formula	case	functional	remark	result
amorphous In-Ga oxide (In:Ga = 1:5)	O atom (bonded to 1 In and 2 Ga; 2.72 Å from the defect) at an O vacancy (charge 0; the missing O was bonded to 1 In and 2 Ga; nearest metals Ga at 1.6 Å, Ga at 2.1 Å, In at 2.2 Å, Ga at 3.0 Å and Ga at 3.3 Å)	r2SCAN meta-GGA	such values missed their lab check; a learned potential made the glass	¹⁷O C_Q -4.52 MHz; electric-field-gradient (EFG) asymmetry η 0.77
amorphous gallium-zinc oxide (1:1 Ga:Zn)	O atom (bonded to 3 Ga at 1.85 to 2.04 Å), defect-free, melt-quenched sample 7	r2SCAN meta-GGA	such values missed their lab check; a learned potential made the glass	¹⁷O C_Q 3.36 MHz; electric-field-gradient (EFG) asymmetry η 0.23
amorphous indium-gallium oxide (1:2 In:Ga)	O atom (bonded to 1 In and 2 Ga at 1.84 to 2.14 Å), defect-free, melt-quenched sample 6	HSE06 on r2SCAN geometries	such values missed their lab check; a learned potential made the glass	¹⁷O C_Q 6.73 MHz
amorphous indium gallium zinc oxide with an atomic ratio of In:Ga:Zn = 3:2:1	O atom (of a hydroxyl; neighbours Ga at 1.86 Å (which has 4 O), In at 2.19 Å (6 O); H at 0.995 Å; 1.0 Å from the defect) at interstitial H (charge +1; as a hydroxyl; nearest metals Ga at 2.5 Å, In at 2.7 Å, Zn at 2.8 Å, Ga at 3.1 Å and In at 3.1 Å)	HSE06 on r2SCAN geometries	such values missed their lab check; a learned potential made the glass; includes a lasting rearrangement of the glass; the sign means little, as η is near 1	¹⁷O C_Q 6.05 MHz; electric-field-gradient (EFG) asymmetry η 0.80